Crystal; Symmetry; Functional; Result
Ta2IrCo5; Amm2; PET-OMat-S (machine-learned potential); "shear modulus (Hill average) 110.0 GPa; Young's modulus (Hill average) 286.3 GPa; Poisson's ratio (Hill average) 0.301; longitudinal speed of sound in a polycrystal 5.260 km/s; transverse speed of sound in a polycrystal 2.807 km/s; elastic Debye temperature 401.0 K"
TaFeNiGa; I4̄m2; optB86b-vdW; "density of states within about 0.4 eV of the Fermi level 0.703 states/eV per atom; spin polarisation near the Fermi level 0.21 %; largest spin moment on one atom 1.084 μB"
InAlPSb; R3m; r2SCAN; lowest optical phonon at the zone centre (negative if imaginary) 33.16 cm⁻¹
BaInSiF; P4/nmm; PET-MAD-S 1.6 (machine-learned potential); formation energy -1.73 eV/atom